Simulation summary

the reaction Ni(tmeda)Cl2* + Si* → Ni(tmeda)Cl* + SiCl* on Ni/Si-terminated NiSi(111), tmeda: tetramethylethylenediamine by harmonic transition-state theory on r²SCAN+rVV10//rev-vdW-DF2 (remark: the same calculation in rev-vdW-DF2 missed its lab check on barriers; the surface itself rearranges; a much lower path may exist; only an estimate, as no saddle converged; further bonds break past the saddle) -> log10 of the forward rate constant in s⁻¹ (200 °C, per site at unit coverages) -6.3, log10 of the forward rate constant in s⁻¹ (300 °C, per site at unit coverages) -2.9, log10 of the forward rate constant in s⁻¹ (400 °C, per site at unit coverages) -0.6, log10 of the backward rate constant in s⁻¹ (300 °C, per site at unit coverages) -15.4
amorphous SiO2 surface bearing 4.1 OH groups per nm², reaction [C4H9O3P]H* + Hf(NMe2)4 → [C4H9O3P]Hf(NMe2)3* + HNMe2 (Hf(NMe2)4 = tetrakis(dimethylamido)hafnium) at a full inhibitor layer of butylphosphonic acid (bound by BuPO3H2 + OH* → PC4H10O3* + H2O; 3.4 per nm²), less one molecule per cell,, 10 Pa gas pressure, 1.45 nm² cell by transition-state theory on rev-vdW-DF2//r²SCAN+rVV10 (remark: not checked against measurements; a chelated product may be lower; an upper limit; one patch of a glass that a learned potential made; the slab has a lower form; with estimated vibrations) -> log10 of the net rate per site in s⁻¹, ignoring competing reactions (150 °C) 4.1, log10 of the net rate per site in s⁻¹, ignoring competing reactions (250 °C) 4.1, log10 of the net rate per site in s⁻¹, ignoring competing reactions (350 °C) 4.0
isolated system of one neutral silicon atom and one neutral chlorine atom, lowest potential curve found, separated-atom asymptote set to zero by scalar-relativistic ωB97M-V (remark: not checked against measurements) -> interaction energy (0.125 Å apart) 11901.2 eV, interaction energy (0.15 Å apart) 8697.5 eV, interaction energy (0.2 Å apart) 5034.6 eV, interaction energy (0.25 Å apart) 3164.8 eV, interaction energy (0.3 Å apart) 2140.5 eV, interaction energy (0.35 Å apart) 1545.5 eV
a-InGaZnO4 (low density, 4.75 g/cc), O atom (bonded to 1 In and 2 Ga; 3.06 Å from the defect) at an O vacancy (charge 0; the missing O was bonded to 1 In and 2 Ga; nearest metals Ga at 1.5 Å, In at 1.9 Å, Ga at 2.7 Å, Zn at 3.2 Å and Zn at 3.3 Å) by HSE06 on r²SCAN geometries (remark: such values missed their lab check; a learned potential made the glass) -> quadrupole coupling C_Q of ¹⁷O 4.46 MHz